Simulation summary

Calculations on Na4ZnP2 in R-3m with PET-OMat-S (machine-learned potential) yield a formation energy of -0.41 eV atom⁻¹.
Calculations on IrCuAl2 in Fm-3m with DFT (PBEsol) (remark: without LO-TO splitting) yield a highest optical phonon frequency at Γ of 321 cm^-1.